When a vacant O site with NH introduced, near the interface of amorphous HfO2 on amorphous In2O3 (d_int = 1.0 Å (in a-HfO2, from interface #1)) is calculated with r2SCAN meta-GGA (remark: one site in one model; a metastable level in HSE06; the passivant doesn't stay bonded at the defect; the same calculation in HSE06 missed its lab check), the (+2/+1) charge transition level above the VBM of amorphous In2O3 is 0.55 eV.